Simulation summary

## CrSbO4 (Cmmm)
CHGNet 0.3.0 (machine-learned potential) results
atomic volume: 11.3 Å3/atom

## Pb4AtI7 (Cm)
r²SCAN+rVV10 results
atomic volume: 42.7 Å3/atom